| compound | symmetry | functional | result |
|---|---|---|---|
| V3Mn4Fe | P4/mmm, No. 123 | r2SCAN | magnetization 0.76 T; spin polarization at EF -34 % |
| Ti2MnNiPt2Ga2 | P-4m2 | r2SCAN | magnetization 0.066 T; spin polarization at EF 10 % |
| Yb5Ge3 | P6_3/mcm, No. 193 | r2SCAN | magnetization 0.078 T; spin polarization at EF -73 % |
| Ba12Ga6Al | C2/m, No. 12 | r2SCAN | magnetization 0.004 T; spin polarization at EF 22 % |
| HgIn2PaBr6 | C2, No. 5 | r2SCAN+rVV10 | magnetization 0.036 T |
| RbMgVI6 | C2 | r2SCAN+U+rVV10 | magnetization 0.063 T |
| MnCrSe4 | P2/m, No. 10 | r2SCAN+rVV10 | magnetization 0.50 T; spin polarization at EF 47 % |
| Rb3AcF7 | Cm | r2SCAN | magnetization 0.046 T; spin polarization at EF -100 % |
| SrPuBr4 | R-3m, No. 166 | r2SCAN+rVV10 | magnetization 0.36 T |
| Y2CuB4O10 | P21/c | r2SCAN | magnetization 0.075 T |
| Hf3CrCo8 | R3m | r2SCAN | magnetization 0.98 T; spin polarization at EF -55 % |
| Sc4HfAu5 | P4/mmm, No. 123 | r2SCAN | magnetization 0.037 T; spin polarization at EF 7 % |